B2GP-PLYP-D3(BJ)//ωB97X-D3(BJ) run on gaseous Fe(acac)2, name: bis(acetylacetonato)iron (remark: not checked against measurements) finished: vertical ionization energy = 7.27 eV, adiabatic ionization energy = 6.82 eV, adiabatic electron affinity = -0.06 eV
rev-vdW-DF2 run on reaction AlH₃I* + TiI₃* → TiHI₃* + AlH₂I* on the Al-terminated Al₃Ti(110) surface finished: Al-H distance in the transition state (breaking bond) = 2.10 Å, H-Ti distance in the transition state (forming bond) = 3.05 Å, magnitude of the transition state's imaginary frequency (rigid slab) = 173 cm-1, net Bader charge on the adsorbate in the transition state = -2.46 e, zero-point correction to the forward barrier = -0.04 eV
scalar-relativistic r2SCAN run on Te–Lu pair (neutral atoms, isolated), lowest state identified, negative values mean the lutetium end is negative finished: dipole moment (0.4 Å apart) = 2.84 D, dipole moment (0.45 Å apart) = 2.57 D, dipole moment (0.5 Å apart) = 4.91 D, dipole moment (0.6 Å apart) = 5.47 D, dipole moment (0.7 Å apart) = 4.30 D, dipole moment (0.8 Å apart) = 5.02 D
B2GP-PLYP-D3(BJ)//ωB97X-D3(BJ) run on the gas-phase dissociative ionization e⁻ + ZrCl3(SMe) → ZrCl2(SMe)⁺ + Cl + 2 e⁻ (remark: not checked against measurements) finished: thermochemical threshold energy at 0 K = 12.22 eV
rev-vdW-DF2//r2SCAN+rVV10 run on clean Si(001)-2×1, with one C atom in the nearest like top site that isn't bonded to the site, reaction Si2H6(g) → Si2H5* + H* (dissociative adsorption) at the two atoms of one dimer (bare Si and bare Si), 2.36 nm² cell (remark: r2SCAN+rVV10 missed its lab check on barriers) finished: activation barrier (from the adsorbed state) = 0.22 eV, transition-state energy (relative to the separated reactants) = -0.35 eV, reverse barrier = 1.92 eV, overall barrier (largest rise from any state to a later one) = 0.22 eV
r2SCAN run on In-Ga-Zn oxide (amorphous, 1:1:2 metal atomic ratio), H atom (neighbours Ga at 1.61 Å (which has 3 O), Ga at 1.79 Å (4 O); nearest O at 2.48 and 2.49 Å) at an O vacancy holding one H (charge 0; as H on metal; the missing O was bonded to 2 Ga and 1 Zn; nearest metals In at 1.9 Å, Zn at 2.2 Å, Ga at 2.7 Å, In at 3.0 Å and Ga at 3.1 Å) (remark: a learned potential made the glass; it may ionize in a larger cell; this form is never the stable one in HSE06) finished: net s spin on the atom (in its PAW sphere) = 0.001 electrons
LC-ωPBE-D3(BJ)/SMD//B3LYP-D4 run on the aqueous cleavage of the Si-O bond of SiF3-OSiH3 (a cluster model of SiO2) by water (helped by ethylenediamine), 3 further explicit waters, etchant at 1 mol/L, associative path (remark: this method missed its lab check; another path, with a much lower barrier, may be taken instead) finished: Gibbs energy barrier at 25 °C (largest rise from the reactants or any minimum reached first) = 40.4 kJ/mol, log10 of the Eyring rate per bond in s⁻¹ (25 °C, 1 mol/L of etchant) = 5.7
r2SCAN-D4//ωB97X-D3(BJ) run on gaseous Rh(C2H4)⁺, triplet, cation of: (ethylene)rhodium (remark: the singlet is spin-contaminated, so the true gap is probably about twice this) finished: electronic energy of the singlet relative to the triplet = 0.37 eV
r2SCAN run on low-density amorphous structure of InGaZnO₄ at 4.75 grams per cubic centimetre, O atom (neighbours Ga at 1.82 Å (which has 4 O), Zn at 1.94 Å (4 O), In at 2.04 Å (4 O)), defect-free quenched configuration #2 (remark: not checked against measurements; a learned potential made the glass) finished: initial-state O 1s binding-energy shift (relative to its element's mean in the defect-free film) = -0.23 eV
ωB97M(2)//PBE0-D3(BJ) run on gas-phase reaction TiBr4 + H2O → TiBr3(OH) + HBr (remark: not checked against measurements) finished: reaction enthalpy at 298 K = 22.7 kJ/mol
RPBE run on Cl substituting for Ir at the Σ3 (112)[1-10] symmetric tilt grain boundary in CsCl-type IrAl, one solute atom per 0.88 nm² (remark: not checked against measurements) finished: Rice-Wang change in the work of separation per solute atom (negative if embrittling) (solute left where the cleavage finds it) = -4.74 eV
LAK ΔSCF on r2SCAN geometries run on amorphous Al₂O₃ layer between (110)-oriented molybdenum electrodes with an additional 6.2 oxygen atoms per square nanometre, Al atom (bonded to 6 O at 1.87 to 2.09 Å; bonded to the added O; 3.3 Å into the amorphous Al2O3 from the electrode's outer plane) at interstitial O (3.5 Å into the amorphous Al2O3 from the electrode's outer plane) in a stack (remark: atoms' shifts narrowly missed their lab check; one small model of the interface; the stack has a lower, rebuilt form; includes a wider rearrangement of the stack; the oxide's binding energies are probably too high) finished: core-level Al 2p binding energy (from the Fermi level, calibrated to one measured line) = 75.24 eV
PBEsol ΔSCF on r2SCAN+rVV10 geometries run on hydroxylated α-Al2O3(0001), with 15.3 bridging OH per nm², C atom (in C6H16HfN2; bonded to 2 H, N and C; C-N 1.45 Å, C-C 1.52 Å) of the adsorbed product of the step O-H* + O-Hf(NEtMe)3* → (O)2Hf(NEtMe)2* + HNEtMe (earlier: Hf(NEtMe)4 binds at O-H and loses NEtMe as HNEtMe), coverage 0.73 per nm² (remark: not checked against measurements; the product may have lower forms) finished: core-level C 1s binding-energy shift (relative to C bonded to 2 H, N and C in gaseous Hf(NEtMe)4) = -1.17 eV
LAK run on β-ZrSi (Cmcm) (remark: not checked against measurements) finished: ballistic conductance per area (across the (001) plane) = 0.345 ×10¹⁵ S/m², ballistic conductance per area (across the (100) plane) = 0.305 ×10¹⁵ S/m², ballistic conductance per area (across the (010) plane) = 0.296 ×10¹⁵ S/m², ballistic conductance per area (across the (110) plane) = 0.311 ×10¹⁵ S/m², ballistic conductance per area (across the (101) plane) = 0.305 ×10¹⁵ S/m², ballistic conductance per area (across the (011) plane) = 0.348 ×10¹⁵ S/m²
HSE06 + transition-state theory with a kT/h prefactor run on a regular O atom near the interface of amorphous Al2O3 on amorphous InGa3Zn2O8, 1.9 Å into the amorphous Al2O3 from interface 2, total charge +1, reaction: O-H → H on another O, sought towards the channel's middle (remark: one path at one site in one model; not checked against measurements) finished: log10 of the zero-point-corrected forward rate per second (at 125 °C) = 7.9, log10 of the zero-point-corrected forward rate per second (at 400 °C) = 10.2
one-shot HSE06 on r2SCAN+rVV10 orbitals and geometries run on M-phase (P21/c) ZrO₂ (101) film with 8 layers of metal ions and vacuum on both sides, before adsorption (remark: not checked against measurements; the k-mesh can miss a band edge) finished: ionisation energy (mean of both faces) = 7.05 eV, electron affinity (mean of both faces) = 1.47 eV, theoretical band gap (counting any surface states) = 5.59 eV
r2SCAN+rVV10 run on wurtzite AlN with Mg on 16.7% of the cation sites and Hf on 16.7% of the cation sites, (0001) film at +2% biaxial strain, one quasi-random Al32Mg8Hf8N48 cell (remark: not checked against measurements) finished: static permittivity perpendicular to c (at fixed strain) = 9.19, static permittivity along c (at fixed strain) = 13.43
a collision-limit estimate on ωB97M-V//PBE0-D3(BJ) run on gas-phase reaction AuCl(N2) → AuCl + N2 (remark: not checked against measurements) finished: log10 of an upper bound on the high-pressure rate constant in s⁻¹ (200 °C) = 6.8, log10 of an upper bound on the high-pressure rate constant in s⁻¹ (300 °C) = 8.6, log10 of an upper bound on the high-pressure rate constant in s⁻¹ (400 °C) = 9.9
r2SCAN+rVV10 run on Sc/F co-substituted polar orthorhombic Hf₀.₅Zr₀.₅O₂, Sc at 6.25% of the cation sublattice and F at 3.12% of the anion sublattice, zero pressure, one Hf₁₅Zr₁₅Sc₂O₆₂F₂ SQS finished: mean Bader charge of Sc = 2.14 e, mean Bader charge of Hf = 2.73 e, mean Bader charge of Zr = 2.69 e, mean Bader charge of O = -1.35 e, mean Bader charge of F = -0.82 e
CCSD(T) with measured sublimation enthalpies run on reaction RhCp(CO)2(g) + 5/2 N2O(g) → Rh(s) + 3/4 CpH(g) + CO2(g) + 9/4 CO(g) + 5/2 N2(g) + 1/4 H2O(g) finished: reaction enthalpy at 298 K = -6.84 eV
B2GP-PLYP-D3(BJ)//ωB97X-D3(BJ) run on the gas-phase ion-pair formation e⁻ + LuF → Lu⁺ + F⁻ + e⁻ (remark: not checked against measurements) finished: thermochemical threshold energy at 0 K = 9.22 eV
PBE0-D3(BJ)//ωB97X-D3(BJ) run on the gas-phase dissociation SiCpF → SiF + Cp (remark: not checked against measurements) finished: bond dissociation energy at 0 K = 3.31 eV
r2SCAN run on polar orthorhombic (Pca21) HfO2, (111) film at +3% biaxial strain, single domain, axis 1 the long one and 3 along the polarization as counted from fluorite (remark: not checked against measurements) finished: piezoelectric constant d33,f of a clamped film (along its normal) = -0.69 pm/V
ωB97X-D3(BJ) run on gas-phase formation of Zr(NH₂NH)F₃ and HF from ZrF₄ and N₂H₄ by protonolysis finished: Zr-N distance (new bond in the first product) = 2.02 Å, Zr-N Mayer bond order (new bond in the first product) = 1.14, Hirshfeld charge on the Zr in the first product = 0.88 e, H-F distance (new bond in the second product) = 0.93 Å, H-F Mayer bond order (new bond in the second product) = 0.97